First-principles data

ZrMoN2 (space group P63/mmc) | r²SCAN | net spin moment: 0.00 Bohr magnetons per atom